formula  space group  system  theory  remark  result
TeOSe  P21/m  Sb substituting for Se, 1 in 8  DFT (PBEsol)  -  net spin moment of the cell 1 μB; largest spin moment on one atom 0.662 μB
rhombohedral Co3CuS8  R-3  substitutional Ni impurity at the Co site, 1 in 6  DFT (PBEsol)  doubtful  net spin moment of the cell 0.418 μB
tetragonal Sr2Ag2NiO2Se2  I4/mmm  neutral Ag vacancy defect, 36-atom cell  DFT (PBEsol)  doubtful  net spin moment of the cell 2.055 μB; largest spin moment on one atom 0.434 μB
SrMnCr2O8  P-3  V substituting for Cr, 1 in 6  rVV10+U  not the ground state  net spin moment of the cell 14 μB; largest spin moment on one atom 4.230 μB
rhombohedral BiFeO3  R3c  substitutional Pd impurity at the Fe site, 1 in 6  WC  -  net spin moment of the cell 4 μB; largest spin moment on one atom 3.475 μB
rhombohedral Na2TaBiO6  R3  substitutional Ge impurity at the Bi site, 1 in 4  r2SCAN+rVV10  -  net spin moment of the cell 0.999 μB; largest spin moment on one atom 0.110 μB
tetragonal Rb2PdI6  I4/m  neutral I antisite on the Pd site, 36-atom cell  HSE03  doubtful  net spin moment of the cell 1 μB
rhombohedral LiLa2FeO6  R-3  substitutional In impurity at the Li site, 1 in 4  DFT (r2SCAN)  not the ground state; doubtful  net spin moment of the cell 12 μB; largest spin moment on one atom 2.768 μB